NbMo4 (space group I4/m), (100) surface, 7.1 Å film
functional: DFT-HSE06
remark: doubtful: it includes the strain energy of another functional's geometry
surface energy: 3.5 J/m²

(100)-oriented HfPtNiZn surface (space group #119), 4.0 Å thick film
functional: DFT-r2SCAN
surface energy: 1.9 J/m²

(112̄0)-oriented RbLiRhF₆ surface (space group #149), 7.9 Å thick film
functional: SevenNet-0+D3(BJ) (machine-learned potential)
surface energy: 0.7 J/m²

(101)-oriented W₃B₂ surface (space group #127), 5.6 Å thick film
functional: DFT-HSE06
remark: doubtful: it includes the strain energy of another functional's geometry
surface energy: 3.6 J/m²

V2ZnN (space group P63/mmc), (10-10) surface, 7.4 Å film
functional: DFT-PBEsol
surface energy: 2.7 J/m²

Ti3TaW4 (space group Cmm2), (100) surface, 7.9 Å film
functional: DFT-PBEsol
surface energy: 3.0 J/m²

TaVW4 (space group P4/mmm), (110) surface, 4.4 Å film
functional: DFT-HSE06
remark: doubtful: it includes the strain energy of another functional's geometry
surface energy: 3.5 J/m²

(100)-oriented LaNiAgSi₂ surface (space group #129), 4.2 Å thick film
functional: r2SCAN+rVV10
surface energy: 1.5 J/m²